According to SevenNet-0 (machine-learned potential), vacancy-ordered double perovskite Rb₂SeBr₆ has an average volume per atom of 36 Å³/atom.
At the DFT-PBE level, ReTiSi (P6̄2m) (uniaxially strained by +3% along [0001]) shows a lowest q = 0 optical phonon frequency ν_opt (minus sign if imaginary) of 140.6 cm^-1.